Simulation summary

MoS2Se3TeW2, atomically thin sheet by DFT-PBE → enthalpy of mixing from the two-dimensional end members W2MoS3Se3 and W2MoTe3Se3 of the same structure type 1.416 meV atom⁻¹
MoSSe3Te2W2, atomically thin sheet by DFT-PBEsol → enthalpy of mixing from the two-dimensional end members W2MoS3Se3 and W2MoTe3Se3 of the same structure type 2.988 meV atom⁻¹